First-principles data

compacted amorphous SiO2, one triplet O2 molecule, at one cell's bottleneck, in a ring of 10 Si and 10 O atoms, centred 1.98 Å from the nearest atom of the undisturbed glass, closest contact O to O 2.37 Å, at the transition state / r2SCAN+rVV10 (remark: the glass is a bond-switching model; the search can miss sites where the gas takes an electron or reacts) / molecular Bader charge: -0.07 e / molecular spin population as a fraction of that of the isolated molecule: 0.97 / molecular bond distance d_mol: 1.228 Å / maximum host-atom displacement: 0.55 Å / distortion energy of the glass matrix: 0.82 eV
amorphous silicon oxycarbide with 9% C and no H (modelled as Si42C10O64), one CO molecule, at one cell's bottleneck, in a ring of 10 Si, 1 C and 9 O atoms, centred 2.35 Å from the nearest atom of the undisturbed glass, closest contact C to O 2.55 Å, at the transition state / r2SCAN+rVV10 (remark: the glass is a bond-switching model; for the intact gas, which may also react with the glass) / molecular Bader charge: -0.01 e / molecular bond distance d_mol: 1.140 Å / maximum host-atom displacement: 0.17 Å / distortion energy of the glass matrix: 0.16 eV